DFT results

Q: What does BEEF-vdW give for the (110) face of TiTa₂NbC₄ (P4mm) (4.4 Å slab)?
A: The density of states within about 0.2 eV of the Fermi level is 0.401 states/eV per atom.

Task: estimate the r²SCAN result for the (001) face of Co₂PtNi₂ (C2/m) (4.0 Å slab).
Answer: density of states within about 0.2 eV of the Fermi level 1.188 states/eV per atom, spin polarisation near the Fermi level -72.02 % and largest spin moment on one atom 2.155 μB